DFT results

A freestanding sheet of Sb2Se2S was studied in GGA-PBEsol, where its energy of mixing from Sb2S3 and Sb2Se3 as such sheets equals 3.52 meV/atom.